DFT results

When an O atom (bonded to 1 Ga and 3 Zn; 2.68 Å from the defect) at an O vacancy (charge 0; the missing O was bonded to 1 Ga and 3 Zn; nearest metals Zn at 1.4 Å, Ga at 1.7 Å, Zn at 2.5 Å, Zn at 2.7 Å and Zn at 2.8 Å) in Ga-Zn-O in the amorphous phase (Ga:Zn at. ratio 1:2) is calculated with r²SCAN (remark: such values missed their lab check; a learned potential made the glass), the ¹⁷O C_Q is -1.23 MHz and the asymmetry parameter of the nuclear quadrupole interaction is 0.65.

We ran r²SCAN on an O atom (bonded to 1 Ga and 3 Zn; 3.31 Å from the defect) at an O vacancy with one H 3.8 Å away (charge -1; as H on metal; the missing O was bonded to 1 In, 1 Ga and 2 Zn; the metals nearest to the vacant site are Zn at 1.6 Å, In at 1.6 Å, Zn at 2.1 Å, Zn at 2.4 Å and Ga at 2.9 Å) in amorphous 1:1:4 indium-gallium-zinc oxide (remark: such values missed their lab check; a learned potential made the glass; it may ionize in a larger cell; metals trap two of the electrons, and in HSE06 such forms are almost never as stable as charge +1; the sign means little, as η is near 1) and found that its ¹⁷O C_Q is 2.24 MHz and its asymmetry parameter of the nuclear quadrupole interaction is 0.99.

We ran HSE06 on r²SCAN geometries on an O atom (bonded to 1 In and 3 Zn at 1.99 to 2.22 Å) in amorphous 4:1:1 indium-gallium-zinc oxide (quenched sample no. 5, free of defects) (remark: such values missed their lab check; a learned potential made the glass) and found that its ¹⁷O C_Q is -1.90 MHz.

When an O atom (bonded to 4 Zn at 1.94 to 2.10 Å) in amorphous Ga-Zn oxide (Ga:Zn = 1:5) (defect-free, quenched sample 7) is calculated with r²SCAN (remark: such values missed their lab check; a learned potential made the glass), the ¹⁷O C_Q is 1.75 MHz and the asymmetry parameter of the nuclear quadrupole interaction is 0.70.